Simulation summary

At the WC level, ordered PbZr₀.₅Ti₀.₅O₃ (P4/mmm, No. 123) shows a calculated minimum vertical band gap of 1.682 eV.
According to r2SCAN, a sheet of InGaSSe (+1% biaxial strain in its plane) has a calculated minimum vertical band gap of 2.056 eV.
According to optB88-vdW, ordered Mg₀.₅Cd₀.₅Sn₀.₅Ge₀.₅O₃ (R3, No. 146) has a harmonic average of the effective mass of holes over crystal directions of 2.064 m_e.
According to RPBE+D3, B₂HgLi (P6̄m2, No. 187) (P = 6 GPa) has an electronic density of states near the Fermi level (within about 0.2 eV) of 0.309 states/eV per atom and a mean carrier speed at the Fermi energy of 5.950 10⁵ m/s.
At the LDA level, RuSi2 (Fm-3m) shows an electronic density of states near the Fermi level (within about 0.2 eV) of 0.750 states/eV per atom and a mean carrier speed at the Fermi energy of 5.523 10⁵ m/s.
According to r2SCAN, α-Br₃CsPb has a calculated minimum vertical band gap of 2.040 eV.
According to PBE+SOC, rock-salt BaO (Fm-3m) (at 1 GPa) has a calculated minimum vertical band gap of 2.025 eV. Experimentally, BaO (NaCl type, Fm-3m) at ambient pressure has a smallest direct gap of 3.98 eV (single crystal, 2 K, direct gap at X point).
At the PBEsol level, ordered SrZr₀.₅Ti₀.₅O₃ (Amm2, No. 38) (initial space group Cm) shows an average volume per atom of 13.1 A^3/atom.